DFT results

[DFT (LDA)] CuGaI4 [C2/m], ultrathin sheet, 1-layer slab: work function = 5.09 eV
[DFT (PBE)] In (indium metal), (0001) surface slab, about 14 Å thick, with copper in place of the outermost indium: average nearest-neighbor distance = 2.821 Å, thickness between the outermost atoms = 9.110 Å, distance from a substituted site to the nearest host atom in the film = 2.693 Å
[DFT (r2SCAN)] Cd2HgSTe2(010) slab [Imm2], 4.5-Å-thick slab: ionisation energy = 5.52 eV
[PET-OMat-S (machine-learned potential)] BaCaTi2O6 [Amm2], Cs substituting for Ba, 1 in 4: ΔE_sub = 4.59 eV
[DFT (PBEsol)] LaYO3 (lanthanum yttriate) [P3m1], neutral interstitial Li, cell size N_atoms = 30 (remark: doubtful): total spin magnetic moment of the cell = 0.998 μB
[DFT (PBEsol)] Mo6PtAl [Pm-3], neutral Pt monovacancy, 32-atom host supercell, chemical potentials taken from the elemental phases: energy of formation = 4.42 eV
[DFT (PBEsol)] Zn5Se4Te(100) slab [I-4m2], 4.1-Å-thick slab: surface energy per unit area = 0.32 J m-2
[HSE06@PBE] SrTe, (001) film, about 13 Å thick, with Ba for the outermost Sr: ionisation energy = 4.49 eV
[MACE-MPA-0 (machine-learned potential)] Mo3MnAl2 [P4mm]: G_Hill = 72.89 GPa, VRH-averaged elastic modulus E = 192.7 GPa, elastic constant C11 = 280.9 GPa, elastic constant C12 = 145.2 GPa, elastic constant C13 = 136.5 GPa, elastic constant C33 = 231.6 GPa
[r2SCAN+D3(BJ)] Th2SeS5 [Pm]: cell volume per atom = 26.3 A^3/atom
[DFT (PBEsol)] YSc3InN5 [Imm2]: formation energy from the elements = -1.55 eV atom⁻¹
[HSE06@PBE] ZrCl4 [P2/c], neutral Cl vacancy (2-fold site), 30-atom cell: computed widest DOS gap near the Fermi level E_F = 3.655 eV, computed HOMO-LUMO gap = 1.155 eV, total spin magnetic moment of the cell = 1 μB, max. atomic spin moment m_s = 0.316 μB